## glassy GeSbTe (atomic ratio Ge:Sb:Te = 12:48:40)
r2SCAN+rVV10 results
remark: a learned potential made the glass; this method failed its lab check; its conductivities tend to be low
Allen-Feldman thermal conductivity (100 K): 0.142 W/(m K)
Allen-Feldman thermal conductivity (150 K): 0.148 W/(m K)
Allen-Feldman thermal conductivity (200 K): 0.150 W/(m K)
Allen-Feldman thermal conductivity (250 K): 0.151 W/(m K)
Allen-Feldman thermal conductivity (400 K): 0.152 W/(m K)
Allen-Feldman thermal conductivity (500 K): 0.152 W/(m K)